Calculated properties

Formula, Space group, Theory, Remark, Elastic stiffness constant C11 [GPa], Elastic stiffness constant C12 [GPa], Elastic stiffness constant C13 [GPa], Elastic stiffness constant C33 [GPa], Elastic stiffness constant C44 [GPa]
GaAsP2S6, R3, rVV10, doubtful: the cell is unstable against strain in DFT, 35.13, 61.14, 8.24, 28.25, 6.04
W4Mo3, I4mm, MACE-MPA-0 (machine-learned potential), -, 316.2, 216.1, 154.7, 417.3, 34.95